Calculated properties

crystal	method	remark	substitution energy E_sub (Al on the Si site, elemental solid reference states) [eV]
aluminum replacing one silicon atom 4.5 Å beneath the tetragonal MoSi₂(110) surface terminated by molybdenum and silicon	rev-vdW-DF2	this method missed its lab check on pure metals	0.18